At the r2SCAN level, AgCd₂AlS₄ (I4̄2m, no. 121) (at 300 K) shows a cubic anharmonicity of the forces at classical thermal amplitudes as a percentage of the harmonic term of 22, a four-phonon share of heat-carrying phonon scattering in per cent of 29 and a percentage contribution of tunneling to thermal conductivity of 4.

At the PBEsol level, Nb₄VS₈ (P6₃/mmc, no. 194) shows an EPC constant λ for minority-spin electrons of 0.18 and a transport e-ph coupling strength of minority-spin electrons of 0.18.